First-principles data

r2SCAN run on CoCu2In4 [R-3m, #166] finished: density of states within about 0.2 eV of the Fermi level = 0.349 states/eV per atom, spin polarisation near the Fermi level = 9.11 %, largest spin moment on one atom = 1.772 μB
HSE06 run on Sc2Co4MgZn [Amm2] finished: density of states within about 0.2 eV of the Fermi level = 0.398 states/eV per atom
PBEsol run on Hf2InC MAX phase [P63/mmc], -3% uniaxial strain along [1-100] finished: density of states within about 0.2 eV of the Fermi level = 0.251 states/eV per atom, energy relative to the unstrained cell = 13.74 meV/atom, uniaxial stress, positive in tension = -8.559 GPa
r2SCAN run on Cd3Cl3Sb [Pm-3m, #221], on the lattice of Cd3SbBr3 finished: density of states within about 0.2 eV of the Fermi level = 0.061 states/eV per atom, shear modulus (Hill average) = 17.69 GPa, Young's modulus (Hill average) = 45.01 GPa, elastic constant C11 = 60.05 GPa, elastic constant C12 = 19.35 GPa, elastic constant C44 = 16.11 GPa
r2SCAN run on Ga2Mn2Si [P-3m1, #164] finished: density of states within about 0.2 eV of the Fermi level = 0.452 states/eV per atom, spin polarisation near the Fermi level = -36.27 %, largest spin moment on one atom = 2.503 μB
r2SCAN run on AlFe7 [I4/mmm, #139], +3.6% biaxial strain in the (001) plane, other dimensions held finished: density of states within about 0.2 eV of the Fermi level = 0.639 states/eV per atom, spin polarisation near the Fermi level = -48.79 %, largest spin moment on one atom = 2.801 μB, orbital moment of the most magnetic element = 0.045 μB, energy relative to the unstrained cell = 32.76 meV/atom, mean in-plane stress, positive in tension = 10.81 GPa
MS1 run on CoFeGaV [F-43m, #216] finished: density of states within about 0.2 eV of the Fermi level = 0.494 states/eV per atom, mean Fermi velocity = 2.108 10⁵ m/s, spin polarisation near the Fermi level = 99.30 %, largest spin moment on one atom = 0.812 μB
HSE06 run on Ti6CoPt [I4/mmm] finished: density of states within about 0.2 eV of the Fermi level = 0.835 states/eV per atom
TPSS run on AgFeP [P4/nmm, #129], at 1.5 GPa finished: density of states within about 0.2 eV of the Fermi level = 0.293 states/eV per atom
r2SCAN run on Co5Ru2 [C2/m, #12] finished: density of states within about 0.2 eV of the Fermi level = 0.983 states/eV per atom, spin polarisation near the Fermi level = -18.41 %, largest spin moment on one atom = 1.832 μB
mBEEF run on SeTe5Zr3 [P3m1, #156] finished: density of states within about 0.2 eV of the Fermi level = 0.241 states/eV per atom
r2SCAN run on Cr6NiPt [Pm-3, #200] finished: density of states within about 0.2 eV of the Fermi level = 1.399 states/eV per atom
r2SCAN+SOC run on Sc5Zn4Al [P4/mmm] finished: density of states within about 0.2 eV of the Fermi level = 0.702 states/eV per atom
LDA run on MnZnZr2 [P4/mmm, #123] finished: density of states within about 0.2 eV of the Fermi level = 0.766 states/eV per atom, mean Fermi velocity = 3.526 10⁵ m/s
PBEsol run on Fe2Mn5Pt3 [P4/mmm, #123], on the lattice of Mn5Fe2Ni3 finished: density of states within about 0.2 eV of the Fermi level = 1.169 states/eV per atom, spin polarisation near the Fermi level = 9.29 %, largest spin moment on one atom = 3.338 μB
r2SCAN run on Ge2Nb3SiV3 [P-62m, #189], at 10 GPa finished: density of states within about 0.2 eV of the Fermi level = 0.339 states/eV per atom, spin polarisation near the Fermi level = -29.46 %, largest spin moment on one atom = 1.300 μB
r2SCAN run on MnP-type palladium monogermanide [Pnma, #62], -3.6% biaxial strain in the (001) plane finished: density of states within about 0.2 eV of the Fermi level = 0.297 states/eV per atom, energy relative to the unstrained cell = 26.87 meV/atom, mean in-plane stress, positive in tension = -7.255 GPa
r2SCAN run on AgCoSn2 [P-3m1, #164], on the lattice of CoCuSn2 finished: density of states within about 0.2 eV of the Fermi level = 0.518 states/eV per atom, mean Fermi velocity = 6.666 10⁵ m/s
r2SCAN+rVV10 run on HfSnPtTe6 [P3m1] finished: density of states within about 0.2 eV of the Fermi level = 0.279 states/eV per atom
r2SCAN run on AgCa2Ni4Sb3 [P-4m2, #115], on the lattice of Ca2Pd4AgSb3 (remark: doubtful) finished: density of states within about 0.2 eV of the Fermi level = 0.624 states/eV per atom
SOGGA11 run on Al3Cr [I4/mmm, #139], -2% uniaxial strain along [001] (remark: not the ground state) finished: density of states within about 0.2 eV of the Fermi level = 0.626 states/eV per atom, spin polarisation near the Fermi level = 29.16 %, largest spin moment on one atom = 1.757 μB
AM05 run on Mg2Hf2Nb [I4/mmm] finished: density of states within about 0.2 eV of the Fermi level = 0.726 states/eV per atom
BEEF-vdW run on Mg2PdSr [Cmcm, #63], on the lattice of SrMg2Cu (remark: doubtful: the k-mesh, or the interpolation on it, may be too coarse) finished: density of states within about 0.2 eV of the Fermi level = 0.639 states/eV per atom
MS1 run on Cu3Ge (copper germanide) [Pm-3m, #221] finished: density of states within about 0.2 eV of the Fermi level = 0.300 states/eV per atom, mean Fermi velocity = 10.13 10⁵ m/s
r2SCAN run on Cu3Au-type Ni3Pt, +3.6% shear strain between [110] and [001] (remark: doubtful: the cells may be in different spin or electronic states, so their differences needn't come from the stated change) finished: density of states within about 0.2 eV of the Fermi level = 1.162 states/eV per atom, mean Fermi velocity = 2.989 10⁵ m/s, spin polarisation near the Fermi level = -73.69 %, energy relative to the unstrained cell = 4.909 meV/atom, shear stress = 4.311 GPa
r2SCAN run on Mo2FeB2 (molybdenum iron boride) [P4/mbm, #127], +2.4% biaxial strain in the (110) plane, other dimensions held finished: density of states within about 0.2 eV of the Fermi level = 0.486 states/eV per atom, spin polarisation near the Fermi level = 14.75 %, largest spin moment on one atom = 2.380 μB, energy relative to the unstrained cell = 24.93 meV/atom, mean in-plane stress, positive in tension = 15.05 GPa
WC run on BaCdCu2P2 [P-3m1, #164] finished: density of states within about 0.2 eV of the Fermi level = 0.169 states/eV per atom
r2SCAN+rVV10+SOC run on AlGa4InLa2Pd2 [Pmm2, #25] finished: density of states within about 0.2 eV of the Fermi level = 0.432 states/eV per atom
LDA run on CoOsV6 [Pm-3, #200] finished: density of states within about 0.2 eV of the Fermi level = 0.894 states/eV per atom
PBEsol run on AsCaHMn [P4/nmm, #129] finished: density of states within about 0.2 eV of the Fermi level = 0.380 states/eV per atom, spin polarisation near the Fermi level = -30.58 %, shear modulus (Hill average) = 50.36 GPa, Young's modulus (Hill average) = 122.9 GPa, elastic constant C11 = 147.7 GPa, elastic constant C12 = 62.95 GPa
mBEEF run on C15 Fe2La finished: density of states within about 0.2 eV of the Fermi level = 0.988 states/eV per atom, spin polarisation near the Fermi level = -65.58 %, largest spin moment on one atom = 2.554 μB
PBEsol run on AuC2GeMo4 [P-6m2, #187] finished: density of states within about 0.2 eV of the Fermi level = 0.569 states/eV per atom, shear modulus (Hill average) = 83.08 GPa, Young's modulus (Hill average) = 222.9 GPa, elastic constant C11 = 347.1 GPa, elastic constant C12 = 146.2 GPa, elastic constant C13 = 196.9 GPa